DFT results

When a free-standing (001) slab of tetragonal (P42/nmc) ZrO2 with 5 cation layers (indexed on a 3.6 × 3.6 × 5.2 Å cell, bare) is calculated with r2SCAN+rVV10 (remark: not checked against measurements; the k-mesh can miss a band edge), the mean ionization potential (IP) of the top and bottom surfaces is 7.60 eV, the mean electron affinity of the two faces is 3.68 eV and the computed bandgap (counting any surface states) is 3.92 eV.